Compound	Case	Theory	Remark	Result
wurtzite-structure ZnO containing 4.17 at.% lithium and 4.17 at.% aluminum relative to total cations	stress-free, one quasi-random Zn44Li2Al2O48 cell, single domain	r2SCAN+rVV10	not checked against measurements	piezoelectric constant e33 1.31 C/m²; piezoelectric constant e31 -0.66 C/m²; piezoelectric constant e15 -0.51 C/m²; piezoelectric constant e31,f of a clamped film -1.34 C/m²
polar orthorhombic (Pca21) ZrO$_2$ with Sr on 3.12% of the cation sites and compensating vacancies on 1.56% of the O sites	(001) film at -3% biaxial strain, one quasi-random Zr31SrO63 cell, single domain, axis 1 the long one and 3 along the polarization as counted from fluorite	DFT (PBEsol)	not checked against measurements; functionals disagree widely	piezoelectric constant e33 -0.64 C/m²
wurtzite-structure ZnO containing 4.17 at.% sodium and 4.17 at.% indium relative to total cations	stress-free, one quasi-random Zn44Na2In2O48 cell, single domain	DFT (PBEsol)	not checked against measurements	piezoelectric constant e33 1.32 C/m²; piezoelectric constant e31 -0.64 C/m²; piezoelectric constant e15 -0.49 C/m²; piezoelectric constant e31,f of a clamped film -1.34 C/m²
wurtzite-type ZnO	(0001) film at -2% biaxial strain, single domain	r2SCAN meta-GGA	not checked against measurements	piezoelectric constant e33 1.04 C/m²; piezoelectric constant e31 -0.79 C/m²; piezoelectric constant e15 -0.59 C/m²; piezoelectric constant e31,f of a clamped film -1.28 C/m²